Compound  Space group  Case  Functional  Remark  Result
Os$_{2}$FeZrB$_{2}$  Cmmm, #65  -  HSE  -  DOS near E$_{F}$ (about ±0.4 eV) 0.249 states/eV per atom; spin polarization ratio near the Fermi energy 14.15 %; largest local spin magnetic moment μ$_{spin}$ 2.472 μB
TaTi  P4/mmm, #123  neutral tantalum vacancy ($\mathrm{V_{Ta}}$) (14-fold site), 32-atom simulation cell  HSE  -  DOS near E$_{F}$ (about ±0.4 eV) 1.077 states/eV per atom
PdRhIrFe  P4mm, #99  -  mBEEF  -  DOS near E$_{F}$ (about ±0.4 eV) 0.937 states/eV per atom; largest local spin magnetic moment μ$_{spin}$ 3.194 μB
NiSnTe4  P2/m  neutral Sn vacancy, 24-atom cell  r²SCAN  -  DOS near E$_{F}$ (about ±0.4 eV) 0.506 states/eV per atom
ordered MoSe$_{1.5}$Te$_{0.5}$  Pm, #6  molybdenum-site indium ($\mathrm{In_{Mo}}$) (next to 2 Mo, 5 Se and 1 Te), 1 out of 8  rVV10  -  DOS near E$_{F}$ (about ±0.4 eV) 0.378 states/eV per atom
AlCo$_{2}$Si$_{2}$  P$\bar{3}$m1, #164  cobalt-site arsenic ($\mathrm{As_{Co}}$), 8.33% As-doped  HSE12s  -  DOS near E$_{F}$ (about ±0.4 eV) 0.165 states/eV per atom
Zn$_{2}$AgLa  Fm$\bar{3}$m, #225  neutral zinc vacancy ($\mathrm{V_{Zn}}$), 32-atom simulation cell  vdW-DF3-opt2  -  DOS near E$_{F}$ (about ±0.4 eV) 0.536 states/eV per atom
SnGaAuZr  Pmmm, #47  neutral gallium antisite on the gold site ($\mathrm{Ga_{Au}}$), 32-atom simulation cell  GGA-PBEsol  -  DOS near E$_{F}$ (about ±0.4 eV) 0.422 states/eV per atom
Pt6SiGe  Cm  -  r2SCAN+rVV10  -  DOS near E$_{F}$ (about ±0.4 eV) 0.326 states/eV per atom
L12 SnPt$_{3}$  Pm$\bar{3}$m, #221  platinum-site gold ($\mathrm{Au_{Pt}}$), 16.7% Au-doped  vdW-DF3-opt2  -  DOS near E$_{F}$ (about ±0.4 eV) 0.474 states/eV per atom
cubic BiAuCa  -  -  HSE  -  DOS near E$_{F}$ (about ±0.4 eV) 0.087 states/eV per atom
Mo$_{2}$TiSi$_{2}$C$_{5}$  R3m, #160  titanium-site tungsten ($\mathrm{W_{Ti}}$), 1 out of 4  HSE  -  DOS near E$_{F}$ (about ±0.4 eV) 0.258 states/eV per atom
La7YCo3  P3  neutral Y-on-La antisite (site 3 of 3), 33-atom cell  HSE  -  DOS near E$_{F}$ (about ±0.4 eV) 0.896 states/eV per atom
ZnRh$_{3}$Ca$_{2}$  R$\bar{3}$m, #166  zinc-site gallium ($\mathrm{Ga_{Zn}}$), 1 out of 4  r²SCAN  -  DOS near E$_{F}$ (about ±0.4 eV) 0.734 states/eV per atom
SnCuBaSb  P2$_{1}$/m, #11  neutral barium vacancy ($\mathrm{V_{Ba}}$), 32-atom simulation cell  r²SCAN  -  DOS near E$_{F}$ (about ±0.4 eV) 0.384 states/eV per atom
Mo$_{3}$Ti$_{4}$HfSi$_{8}$  Pmm2, #25  -  HSE  -  DOS near E$_{F}$ (about ±0.4 eV) 0.379 states/eV per atom
In2AlF6  C2/m  O substituting for F (2-fold site), 8.33% O  r²SCAN  doubtful: the average over energy may be far from the value at the Fermi level itself, and can even change the other way  DOS near E$_{F}$ (about ±0.4 eV) 0.148 states/eV per atom
SnNi$_{8}$Sc$_{3}$  Cm, #8  neutral nickel vacancy ($\mathrm{V_{Ni}}$) (site 1 of 4), 36-atom simulation cell  DFT-LDA  -  DOS near E$_{F}$ (about ±0.4 eV) 0.876 states/eV per atom
MnAsSe$_{2}$S$_{2}$  P$\bar{1}$, #2  -  rev-vdW-DF2  -  DOS near E$_{F}$ (about ±0.4 eV) 0.352 states/eV per atom; spin polarization ratio near the Fermi energy -9.86 %; largest local spin magnetic moment μ$_{spin}$ 2.576 μB; ΔE$_{mix}$ vs. C2/m MnAsSe$_{4}$ and C2/m MnAsS$_{4}$ 7.711 meV/atom
Sn$_{2}$CaBa$_{3}$O$_{9}$  P$\bar{3}$m1, #164  neutral barium vacancy ($\mathrm{V_{Ba}}$) (site 1 of 2), 30-atom simulation cell  AM05  -  DOS near E$_{F}$ (about ±0.4 eV) 0.959 states/eV per atom
Ga$_{9}$Ni$_{2}$Sr  P6/mmm, #191  -  HSE  -  DOS near E$_{F}$ (about ±0.4 eV) 0.276 states/eV per atom
ordered Hf$_{0.25}$Zr$_{0.75}$TiN  Pm, #6  -  HSE  -  DOS near E$_{F}$ (about ±0.4 eV) 0.362 states/eV per atom
Ga$_{3}$Ag$_{2}$Y$_{2}$  C2/m, #12  -  r2SCAN+D3(BJ)-ATM+SOC  -  DOS near E$_{F}$ (about ±0.4 eV) 0.420 states/eV per atom
Al$_{3}$NiPt$_{2}$Zr$_{2}$Hf  Amm2, #38  -  DFT-LDA  -  DOS near E$_{F}$ (about ±0.4 eV) 0.443 states/eV per atom